Computed values

NH2N* → NH2* + N* on ε-TaN(10-11) (N-terminated) was studied in rev-vdW-DF2 (remark: this method missed its lab check), where its intrinsic activation energy of the surface step, from the adsorbed reactant equals 0.40 eV. Within r2SCAN+rVV10//rev-vdW-DF2, gaseous Al2(OtBu)6 in the saturated vapor over solid Al2(OtBu)6 (molecular crystal, space group P-1, 1 formula unit per primitive cell, hypothetical packing copied from the In analogue, an ordered model of a disordered crystal) (remark: the same calculation in rev-vdW-DF2 missed its lab check on differences between like compounds; melting and decomposition are ignored) is found to have a mole fraction in the saturated vapor at a total pressure of 1 Torr of 1.